Computed values

compound; case; theory; remark; minimum activation energy over directions, referenced to bulk diffusion [eV]; Ea,gb(min) − Ea,bulk + ΔE_seg [eV]
GB diffusion of Ar in the Σ5 (210)[001] symmetric tilt GB of fcc Rh; -; r2SCAN; "this method missed its lab check; may depend on the cell's width"; -0.57; -2.90
Si diffusion along the coincidence interface of Cu(111) with Si-terminated 3C-SiC(111); 13:9 surface unit cells, twist angle 13.9°, in-plane strain in SiC of -1.4% and -1.4%; PBEsol; "the same calculation in r2SCAN missed its lab check; an idealized interface; may depend on the cell's width"; 0.21; -0.04
Ru diffusion along the Σ11 (113)[11̄0] symmetric tilt grain boundary in fcc Ir; -; PBEsol; "the same calculation in r2SCAN missed its lab check; not relaxed in its magnetic state"; -1.91; -1.91